First-principles data

IrZn15 in P-6m2
functional: r2SCAN meta-GGA
V_zz(Ir): -2.74 ×10²¹ V/m²
Ir quadrupolar asymmetry parameter η_Q: 0.00
magnitude of the Ir quadrupole coupling constant: 54.1 MHz
highest Ir NQR frequency: 27.0 MHz